Calculated properties

Crystal; Space group; System; Theory; Remark; Density of states N(E) averaged over approximately EF ± 0.4 eV [states/eV per atom]
TiNaO2; R3m; Pb_Ti defect, 1 in 7; GGA-PBEsol; -; 0.435
LaLiSb2; P4/nmm; Ca_La defect, 1 in 8; RPBE; doubtful; 0.295
BiIn2F; P4/nmm; Se_Bi defect, 12.5% Se; PBE+D3(BJ); -; 0.282
MoP; P3m1; -; PW91; -; 0.402
AlInNSb; R3m; V_In^{0} defect, 28-atom cell; DFT-LDA; -; 0.203
Pd2Se3S; P2_1; Bi_Se defect (site 3 of 3), 8.33% Bi; rVV10; -; 0.564
HfTaB2; P4/mmm; -; GGA-PBEsol; -; 0.329
BeTiB; P-6m2; neutral Be vacancy, 24-atom cell; GGA-PBEsol; -; 0.508